TiN (100), bare, reaction [CH2O3S]H* + RuO4 → [CH2O3S]ORuO2(OH)* at a full inhibitor layer of methanesulfonic acid (bound by MeSO3H → CH3SO3* + ½ H2; 5.6 per nm²), 1.78 nm² cell by r²SCAN+rVV10 (remark: not checked against measurements; an unconfirmed saddle; its electronic state is in doubt) → E<sub>TS</sub> relative to the separated reactants 0.90 eV
Ru (0001), bare, full inhibitor layer of octylphosphonic acid (bound by OctPO3H2 → PC8H18O3* + ½ H2), 1.57 nm² cell, 5.7 molecules per nm² by r²SCAN+rVV10 (remark: this method missed its lab check on layers' densities and losses) → reaction energy per molecule, averaged over the layer -2.67 eV
amorphous HfO<sub>2</sub> with 6.7 OH per 100 Å² of surface, HfCl4 adsorbed on a full inhibitor layer of pivalic acid (bound by tBuCOOH + OH* → C5H9O2* + H2O; 3.3 per nm²), less one molecule per cell,, 1.19 nm² cell by transition-state theory on rev-vdW-DF2//r²SCAN+rVV10 (remark: not checked against measurements; one patch of a glass that a learned potential made; with estimated vibrations) → Arrhenius E<sub>a</sub> for molecular desorption at 250 °C 1.58 eV, log10 k<sub>des</sub> (k<sub>des</sub> in s⁻¹) for desorption of the intact molecule at 150 °C -0.6, log10 k<sub>des</sub> (k<sub>des</sub> in s⁻¹) for desorption of the intact molecule at 250 °C 3.0, log10 k<sub>des</sub> (k<sub>des</sub> in s⁻¹) for desorption of the intact molecule at 350 °C 5.4
bare Cu(111), reaction SiH3(NSi2H6) → SiH2(NSi2H6)* + H* at a full inhibitor layer of aniline (bound by aniline → C6H6N* + ½ H2; 5.4 per nm²), less one molecule per cell,, 1.48 nm² cell by optB88-vdW//r²SCAN+rVV10 (remark: not checked against measurements) → reaction energy to the adsorbed products, relative to the separated reactants 0.09 eV
W (110), bare, reaction C8H18O3P* → C8H18O2P* + O* at a full inhibitor layer of octylphosphonic acid (bound by OctPO3H2 → PC8H18O3* + ½ H2; 5.4 per nm²), 1.48 nm² cell by transition-state theory on optB88-vdW//r²SCAN+rVV10 (remark: r2SCAN+rVV10 missed its lab check on layers' densities and losses; an unconfirmed saddle; the products may lie far above their lowest places; the saddle covers only part of the step; with estimated vibrations) → log10(k_−1/s⁻¹) for the reverse step at 250 °C 1.9
amorphous SiO<sub>2</sub> with 4.1 OH per 100 Å² of surface, reaction O-H* + Mo(MeCp)(CO)2(NO) → O-Mo(CO)2(NO)* + MeCpH (Mo(MeCp)(CO)2(NO) = dicarbonyl(methylcyclopentadienyl)(nitrosyl)molybdenum) at a full inhibitor layer of bis(dimethylamino)dimethylsilane (bound by SiMe2(NMe2)2 + H* → SiC4H12N* + C2H7N; 2.1 per nm²), 1.45 nm² cell, gas at 10 Pa by transition-state theory on ωB97M-V//r²SCAN+rVV10 (remark: not checked against measurements; from a constrained structure, not a true saddle; one patch of a glass that a learned potential made; the slab has a lower form; with estimated vibrations) → lg(r<sub>net</sub> / s⁻¹) per site, competing pathways excluded, T = 150 °C -13.2, lg(r<sub>net</sub> / s⁻¹) per site, competing pathways excluded, T = 250 °C -10.9, lg(r<sub>net</sub> / s⁻¹) per site, competing pathways excluded, T = 350 °C -9.3